DFT results

r2SCAN+U gives NaCo3O6 (C2) a calculated band gap of 1.7 eV.
HSE06 predicts that Ag16Hg7RhGe8O32 (P1) has a calculated band gap of 0.8 eV.
DD-r2SCANH with spin-orbit coupling predicts that orthorhombic Sr2Ga2O5 (Pbca, no. 61) has a calculated band gap of 6.3 eV.
HSE06 gives Ag2TeO3 (P21/c) a calculated band gap of 3.1 eV.
HSE06+D3 predicts that Bi4As2S3 (P-3m1) has a calculated band gap of 0.9 eV.
HSE06 gives monoclinic SnHPO4 (P2_1/c, no. 14) a calculated band gap of 4.5 eV.
HSE06 predicts that triclinic Lu8CrGe3O20 (P1, no. 1) has a calculated band gap of 4.1 eV.
r2SCAN+rVV10 predicts that CoCd4In7Sn4As16 (I-4) has a calculated band gap of 0.0 eV.
DD-r2SCANH with spin-orbit coupling predicts that YCuW2O8 (P2/c) has a calculated band gap of 2.7 eV.
HSE06 gives NdLuO3 (Pnma) (remark: 4f levels left out) a calculated band gap of 6.2 eV.
r2SCAN+rVV10 gives TlBi2Se4 (R-3m) a calculated band gap of 0.0 eV.
r2SCAN gives rhombohedral Ta12Al8C3S (R32, no. 155) (spin-unpolarized) a calculated band gap of 0.0 eV.
HSE06 with spin-orbit coupling gives sulphotsumoite (Bi3Te2S) a calculated band gap of 0.1 eV.
r2SCAN predicts that Pt5PbSi (P4/mmm) has a calculated band gap of 0.0 eV.
HSE06 gives cubic ZrP2O7 (Pa-3, no. 205) a calculated band gap of 6.5 eV.
HSE06 gives calcium ferrite-type MgAl2O4 a calculated band gap of 7.1 eV.
HSE06+D3 gives monoclinic Pb3WO6 (P2_1/c, no. 14) a calculated band gap of 3.2 eV.
HSE06 predicts that orthorhombic Cu3TaSe2S2 (Cmm2, no. 35) has a calculated band gap of 2.6 eV.
an optimally tuned hybrid with spin-orbit coupling gives triclinic TiSn4O10 (P-1, no. 2) a calculated band gap of 4.2 eV.
r2SCAN predicts that trigonal Hf3Se2 (P-3m1, no. 164) has a calculated band gap of 0.0 eV.
HSE06 predicts that orthorhombic SnTe (Pnma, no. 62) has a calculated band gap of 0.5 eV. In the lab, SnTe (Fm-3m) shows a band gap of 0.18 eV.
HSE06 predicts that MgCdSi2P4 (I-4) has a calculated band gap of 2.1 eV.
HSE06+D3 predicts that tetragonal Pb3SnTe4 (P4/mmm, no. 123) has a calculated band gap of 0.5 eV.
HSE06 gives ZnV3O8 (Iba2) a calculated band gap of 2.9 eV.
r2SCAN predicts that hexagonal Tc2N (P6_3/mmc, no. 194) has a calculated band gap of 0.0 eV.
r2SCAN predicts that hexagonal K2Mo9Se9 (P6_3/m, no. 176) has a calculated band gap of 0.0 eV.
HSE06 gives rhombohedral As2Te2Se (R-3m, no. 166) a calculated band gap of 0.8 eV. Measurements on As2Te2Se (amorphous) find an optical gap of 0.89 eV (optical absorption edge).
HSEsol predicts that CaHg15Be16Te32 (I-4) has a calculated band gap of 1.9 eV.
HSE06 predicts that rhombohedral BaTiO3 has a calculated band gap of 4.1 eV. As measured, BaTiO3 (perovskite, P4mm) has a band gap of 3.3 eV (approximate).
HSE06 predicts that monoclinic SbB15Se16 (Cm, no. 8) has a calculated band gap of 1.3 eV.
HSE06 gives orthorhombic Al4CO4 (Cmc2_1, no. 36) a calculated band gap of 5.2 eV.
r2SCAN+D4 gives monoclinic TaS3 (C2/m, no. 12) a calculated band gap of 0.0 eV. In experiments on TaS3 (orthorhombic, C2221), the band gap is 0.14 eV (Peierls (CDW) gap, low-temperature state below 215 K, resistivity vs temperature).